Calculated properties

1. Sc4Pd2Al in R-3m, V_{Pd}[0] defect, simulation box of 28 atoms: r2SCAN density of states within about 0.4 eV of the Fermi level 0.764 states/eV per atom
2. Ta8Nb3 in C2/m, (110) surface plane, 4.4-Å-thick slab: r2SCAN work function 4.12 eV
3. Nb2Fe in I4/mmm: HSE06 (remark: doubtful: it includes the strain energy of another functional's geometry) formation energy 0.09 eV/atom
4. ZrNb2N in P4/nmm, (100) surface plane, 9.8-Å-thick slab: r2SCAN+SOC work function 3.39 eV
5. MgTi2Rh3 in P4/mmm, B_{i}[0] defect, simulation box of 24 atoms: vdW-DF-cx density of states within about 0.4 eV of the Fermi level 0.622 states/eV per atom
6. CuBi, Ge_{Bi} defect (11-fold site) in a sheet, on 1 of 16 sublattice sites: vdW-DF3-opt1 density of states within about 0.4 eV of the Fermi level 0.342 states/eV per atom
7. La2ScTe2S2 in I4/mmm, (100) surface plane, 7.2-Å-thick slab: r2SCAN+D3(BJ)-ATM density of states within about 0.2 eV of the Fermi level 0.528 states/eV per atom
8. CrPtNi3 in C2/m, (010) surface, 7.2 Å film: BEEF-vdW work function 5.08 eV
9. RuPt2 in I4/mmm, H_{i}[0] defect, Ru-rich case, periodic cell with 27 atoms: HSE06 (remark: doubtful: it includes the strain energy of another functional's geometry) formation energy 0.70 eV
10. ZrTa2C3 in I4/mmm, (001) surface, 6.8 Å film: r2SCAN mean distance to the nearest neighbour 2.200 Å, distance between the film's outermost nuclei 4.697 Å, shortest distance between two atoms 2.120 Å
11. Ir2AuZn3 in P4/mmm, Al_{Zn} defect (next to 4 Au, 4 Ir and 6 Zn), on 1 of 12 sublattice sites: HSE06 (remark: doubtful) density of states within about 0.4 eV of the Fermi level 0.177 states/eV per atom
12. Sn2Ge4Te5S in Pm: vdW-DF-cx (remark: doubtful: it includes the strain energy of another functional's geometry) energy of mixing from SnGe2Te3 and SnGe2S3 in the P21/m structure 4.367 meV/atom
13. AlGeO3 in P-31m, (10-10) surface plane, 16.8-Å-thick slab: WC theoretical band gap 3.12 eV
14. LaRuGe in P4/nmm, V_{Ru}[0] defect, simulation box of 24 atoms: PBEsol density of states within about 0.4 eV of the Fermi level 0.758 states/eV per atom
15. YCuSTe in P21/c, (100) surface plane, 12.4-Å-thick slab: MS1 ionization potential 4.26 eV
16. FeSO4 in Pmn21, (100) surface, 11.9 Å film: HISS (remark: not the ground state) theoretical band gap 5.74 eV
17. K2UO4 in I4/mmm, (001) surface plane, 6.6-Å-thick slab: HSE12 electron affinity 0.49 eV
18. ReO3-type WO3: HSE06 theoretical band gap 1.67 eV [observed: WO3 (monoclinic, P21/c): band gap 2.8 eV]
19. CuB2C8N8 in C2/m, ultrathin sheet, 2L: PBEsol+D3 magnetic moment 0.05 μB/atom
20. Hg2Zn2SeTe3 in P3m1, (11-20) surface plane, 6.6-Å-thick slab: HSEsol (remark: doubtful: it includes the strain energy of another functional's geometry) surface energy 0.23 J/m2
21. CaCuSn in P-62m, (10-10) surface, 19.1 Å film: PET-OMAD-S (machine-learned potential) surface energy 0.85 J/m2
22. Ge2Si3 in I-4m2, V_{Ge}[0] defect (next to 2 Ge and 2 Si), Si-rich case, periodic cell with 50 atoms: SCAN+rVV10 (remark: doubtful: it includes the strain energy of another functional's geometry) formation energy 3.58 eV
23. SrThCl6 in R-3: PET-OMat-S+D3(BJ) (machine-learned potential) elastic constant C44 10.33 GPa, Poisson's ratio (Hill average) 0.313, longitudinal speed of sound in a polycrystal 2.724 km/s, transverse speed of sound in a polycrystal 1.420 km/s, elastic Debye temperature 150.2 K
24. MgSc5Ir4 in P4/mmm, (110) surface plane, 4.4-Å-thick slab: r2SCAN+D3(BJ) theoretical band gap 0.00 eV
25. CrPt7 in Fm-3m: r2SCAN+rVV10 density of states within about 0.4 eV of the Fermi level 1.215 states/eV per atom, spin polarisation near the Fermi level 24.07 %, largest spin moment on one atom 3.418 μB
26. PtPd4Cu3 in Pmma, Pd_{Pt}[0] defect, simulation box of 32 atoms: LDA density of states within about 0.4 eV of the Fermi level 0.940 states/eV per atom
27. Y2CdGe2 in P4/mbm, Sn_{Ge} defect, on 1 of 12 sublattice sites: HSE06 density of states within about 0.4 eV of the Fermi level 0.241 states/eV per atom
28. In4Ga2P5As in Cm, V_{In}[0] defect (site 1 of 4), simulation box of 36 atoms: r2SCAN+D3(BJ) (remark: doubtful: the moment doesn't fit the electron count, so bands are partly filled on this k-mesh) net spin moment of the cell 1.667 μB, largest spin moment on one atom 0.439 μB
29. AgCo2NiF8 in Cmmm, (100) surface, 9.9 Å film: LDA+U (remark: not the ground state) magnetic moment 0.75 μB/atom
30. SrMg4Ga2 in Cmmm: PBEsol (remark: without LO-TO splitting) highest zone-center phonon 253 cm-1
31. TiMoSSe3 in P-6m2, vanadium-on-Ti substitution, on 1 of 6 sublattice sites: r2SCAN+D3(BJ) lattice constant a 3.342 Å, lattice constant c 25.25 Å, mean distance from the doped site to its 6 nearest neighbours 2.432 Å, change in volume per atom -0.852 %
32. Hf3CuC in Cmcm, (110) surface, 6.3 Å film: HSE06 theoretical band gap 0.00 eV